At the B2GP-PLYP-D3(BJ)//ωB97X-D3(BJ) level, the gas-phase dissociative electron attachment e⁻ + Ge(allyl)Me3 → GeMe3 + allyl⁻ (remark: not checked against measurements) shows a 0 K thermochemical limit for the reaction of 2.36 eV. At the CCSD(T)//ωB97X-D3(BJ) level, dissociative electron attachment to gas-phase SeOF2 yielding F⁻ and SeOF (remark: not checked against measurements) shows a 0 K thermochemical limit for the reaction of 0.43 eV. At the B2GP-PLYP-D3(BJ)//ωB97X-D3(BJ) level, the gas-phase ion-pair formation e⁻ + Si(iPr)Cl3 → Si(iPr)Cl2⁺ + Cl⁻ + e⁻ (remark: not checked against measurements) shows a 0 K thermochemical limit for the reaction of 8.29 eV. According to CCSD(T)//ωB97X-D3(BJ), the gas-phase dissociative electron attachment e⁻ + PH2(SiMe3) → PH(SiMe3) + H⁻ (remark: not checked against measurements) has a 0 K thermochemical limit for the reaction of 2.75 eV. According to B2GP-PLYP-D3(BJ)//ωB97X-D3(BJ), the gas-phase dissociative ionization e⁻ + NH2I → NHI⁺ + H + 2 e⁻ (remark: not checked against measurements; a ground state's spin is unsure) has a 0 K thermochemical limit for the reaction of 13.49 eV. At the r²SCAN-D4//ωB97X-D3(BJ) level, the gas-phase ion-pair process e⁻ + C2H5Cl → CH2Cl⁺ + CH3⁻ + e⁻ (parent molecule: chloroethane) (remark: not checked against measurements) shows a 0 K thermochemical limit for the reaction of 12.47 eV. At the r²SCAN-D4//ωB97X-D3(BJ) level, the gas-phase dissociative electron attachment e⁻ + SnMeI3 → SnMeI2 + I⁻ (remark: not checked against measurements) shows a 0 K thermochemical limit for the reaction of -0.56 eV. According to PBE0-D3(BJ)//ωB97X-D3(BJ), the dissociative attachment of a free electron to AlCl2(NH2) (gas phase, products AlCl(NH2)⁻ and Cl) (remark: not checked against measurements) has a 0 K thermochemical limit for the reaction of 3.37 eV.